Calculated properties

CN₃Ti₄ in Cmmm, neutral vacancy on the Ti sublattice (V_Ti) (next to 1 C and 5 N), supercell of 32 atoms | r2SCAN meta-GGA | mean radial shift ⟨Δr⟩ of the defect's first neighbours (negative if inward) 0.080 Å | largest atomic shift in the host crystal 0.096 Å
MgO₂Zn in Cm, neutral vacancy on the Mg sublattice (V_Mg) (site 1 of 3), supercell of 24 atoms | DFT (PBEsol) | mean radial shift ⟨Δr⟩ of the defect's first neighbours (negative if inward) 0.222 Å | largest atomic shift in the host crystal 0.356 Å
Bi7AsSe4 in P3m1, neutral As-on-Bi antisite (site 2 of 7), 36-atom cell | DFT (PBE) | mean radial shift ⟨Δr⟩ of the defect's first neighbours (negative if inward) -0.057 Å | largest atomic shift in the host crystal 0.101 Å
copper diphosphide (CuP₂) in P2₁/c, neutral vacancy on the Cu sublattice (V_Cu), supercell of 24 atoms | DFT (PBE) | mean radial shift ⟨Δr⟩ of the defect's first neighbours (negative if inward) -0.015 Å | largest atomic shift in the host crystal 0.199 Å